| formula | symmetry | theory | Hill shear modulus [GPa] | Young's modulus (Voigt–Reuss–Hill average) [GPa] | C11 [GPa] | C12 [GPa] | C13 [GPa] | C33 [GPa] |
|---|---|---|---|---|---|---|---|---|
| NiCuAl3 | P3m1 | PET-OMat-S (machine-learned potential) | 78.50 | 193.3 | 221.8 | 77.10 | 51.64 | 274.4 |